{"formula": "hexagonal AlLuSc2O6", "sg": "P-6m2", "case": "+3% uniaxial strain along [0001]", "xc": "PBEsol", "mean ε_trans [%]": -0.692}
{"formula": "YMo4N5", "sg": "P4/mmm", "case": "-3% uniaxial strain along [001]", "xc": "PBEsol", "mean ε_trans [%]": 1.193}
{"formula": "NiAs-type MoN", "sg": "P63/mmc", "case": "+3% uniaxial strain along [1-100]", "xc": "PBE", "mean ε_trans [%]": -0.718}
{"formula": "Al4Se3S", "sg": "P3m1", "case": "+1% uniaxial strain along [11-20]", "xc": "PBE+D3(BJ)", "mean ε_trans [%]": -0.227}
{"formula": "HfZr3Ti2N6", "sg": "P-3m1", "case": "+2% uniaxial strain along [11-20]", "xc": "PBEsol", "mean ε_trans [%]": -0.512}
{"formula": "AlNb4C3 MAX phase", "case": "-1.5% uniaxial strain along [1-100]", "xc": "PBEsol", "mean ε_trans [%]": 0.388}
{"formula": "trigonal Ga3InSe3S", "sg": "P3m1", "case": "+3% uniaxial strain along [1-100]", "xc": "PBE+D3(BJ)", "mean ε_trans [%]": -0.749}
{"formula": "La4HfZr2O12", "sg": "R-3", "case": "+1% uniaxial strain along [11-20]", "xc": "PBEsol", "mean ε_trans [%]": -0.331}
{"formula": "tetragonal CuMn3As2", "sg": "P4mm", "case": "+1.2% uniaxial strain along [110]", "xc": "PBEsol", "mean ε_trans [%]": -0.310}
{"formula": "tetragonal VZrN2", "sg": "P4/mmm", "case": "+1.5% uniaxial strain along [110]", "xc": "PBEsol", "mean ε_trans [%]": -0.242}
{"formula": "InGaSb2", "sg": "P3m1", "case": "-1.2% uniaxial strain along [11-20]", "xc": "PBEsol", "mean ε_trans [%]": 0.317}
{"formula": "tetragonal SnRuSr2O6", "sg": "I4/m", "case": "-0.8% uniaxial strain along [001]", "xc": "PBE", "mean ε_trans [%]": 0.266}
{"formula": "siderite (FeCO3)", "sg": "R-3c", "case": "-1.5% uniaxial strain along [1-100]", "xc": "r2SCAN", "mean ε_trans [%]": 0.565}
{"formula": "tetragonal Al2InSc2N5", "sg": "I4/mmm", "case": "-2% uniaxial strain along [001]", "xc": "PBEsol", "mean ε_trans [%]": 0.561}
{"formula": "tetragonal Al5Cu2Ni3", "sg": "P4/mmm", "case": "+1.5% uniaxial strain along [110]", "xc": "PBE", "mean ε_trans [%]": -0.472}
{"formula": "tetragonal Y2SrSi2", "sg": "P4mm", "case": "-2% uniaxial strain along [001]", "xc": "PBE", "mean ε_trans [%]": 0.693}
{"formula": "rhombohedral NiCo3Si4", "sg": "R3", "case": "+1.2% uniaxial strain along [0001]", "xc": "LDA", "mean ε_trans [%]": -0.322}
{"formula": "tetragonal MgAlCH", "sg": "P4/mmm", "case": "+1.5% uniaxial strain along [110]", "xc": "PBEsol", "mean ε_trans [%]": -0.447}
{"formula": "rhombohedral Ir3Zr2Li3B", "sg": "R3m", "case": "-1.5% uniaxial strain along [0001]", "xc": "PBEsol", "mean ε_trans [%]": 0.401}
{"formula": "rhombohedral AlInMgO4", "sg": "R3m", "case": "-1.2% uniaxial strain along [0001]", "xc": "PBEsol", "mean ε_trans [%]": 0.367}
{"formula": "orthorhombic CuH2AsO4", "sg": "Pna2_1", "case": "-1.5% uniaxial strain along [010]", "xc": "PBE", "mean ε_trans [%]": 0.449}
{"formula": "GeSi3C3Sn", "sg": "P3m1", "case": "+1.6% uniaxial strain along [11-20]", "xc": "PBE", "mean ε_trans [%]": -0.313}
{"formula": "Ti3V2Ge3", "sg": "P63/mcm", "case": "-1.6% uniaxial strain along [0001]", "xc": "r2SCAN", "mean ε_trans [%]": 0.174}
{"formula": "hexagonal Mo2WTaC4", "sg": "P-6m2", "case": "+1.5% uniaxial strain along [1-100]", "xc": "PBEsol", "mean ε_trans [%]": -0.643}
{"formula": "Cs4Au6S5", "sg": "P31m", "case": "+1.5% uniaxial strain along [0001]", "xc": "PBEsol", "mean ε_trans [%]": -0.448}
{"formula": "TaW3Si8", "sg": "I4/mmm", "case": "+2% uniaxial strain along [001]", "xc": "PBE", "mean ε_trans [%]": -0.371}
{"formula": "rhombohedral aluminum oxide (Al2O3)", "sg": "R3m", "case": "+0.8% uniaxial strain along [0001]", "xc": "PBE", "mean ε_trans [%]": -0.123}
{"formula": "hexagonal Pt2Si3", "sg": "P6_3/mmc", "case": "-1% uniaxial strain along [1-100]", "xc": "PBE", "mean ε_trans [%]": 0.396}
{"formula": "orthorhombic VTiO4", "sg": "Pnc2", "case": "-2% uniaxial strain along [001]", "xc": "r2SCAN", "remark": "doubtful: the run may have ended in a false, metastable or unconverged electronic or spin state", "mean ε_trans [%]": 0.865}
{"formula": "hexagonal silicon dioxide (SiO2)", "sg": "P6_222", "case": "+0.75% uniaxial strain along [1-100]", "xc": "PBEsol", "mean ε_trans [%]": -0.247}
{"formula": "Se5S", "sg": "P1", "case": "+2% uniaxial strain along [001]", "xc": "r²SCAN+D3(BJ)", "mean ε_trans [%]": -0.551}
{"formula": "trigonal ZnHgS2", "sg": "P3m1", "case": "+2% uniaxial strain along [11-20]", "xc": "PBE", "mean ε_trans [%]": -0.623}